Computed values

r²SCAN+D3(BJ)-ATM predicts that calcium peroxide (Pna2_1, orthorhombic) (-3% biaxial strain in the (001) plane) has an energy relative to the unstrained cell of 11.58 meV/atom and a mean in-plane stress, positive in tension of -5.035 GPa.